crystal; case; theory; remark; result
the reaction Mo(cyclo[CCHCHCHCH])(CH2CHCH2)(CO)2* → Mo(CH2CHCH2)(CO)2* + cyclo[CCHCHCHCH]* on Mo(111); -; harmonic transition-state theory on rev-vdW-DF2; "this method missed its lab check on barriers; the saddle has no imaginary mode on a rigid slab; the barrier may be far too high, as the path may not begin at the reactant's lowest pose"; "base-10 logarithm of the forward reaction rate constant in s⁻¹ at 200 °C 9.0; base-10 logarithm of the forward reaction rate constant in s⁻¹ at 300 °C 9.7; base-10 logarithm of the forward reaction rate constant in s⁻¹ at 400 °C 10.2; log10(k_rev/s⁻¹) at 300 °C, per site at unit coverages 1.4"
reaction Ru(PhEt)(chd)* + O* → Ru(cyclo[C(CHCH3)CHCHCHCHCH])(chd)* + OH* on Ru(0001); PhEt: ethylbenzene, chd: 1,3-cyclohexadiene; harmonic transition-state theory on rev-vdW-DF2; this method missed its lab check on barriers; "log10 of the forward rate constant in site⁻¹ s⁻¹ at 200 °C and unit coverages -0.2; log10 of the forward rate constant in site⁻¹ s⁻¹ at 300 °C and unit coverages 2.2; log10 of the forward rate constant in site⁻¹ s⁻¹ at 400 °C and unit coverages 3.9; log10(k_rev/s⁻¹) at 300 °C, per site at unit coverages -15.2"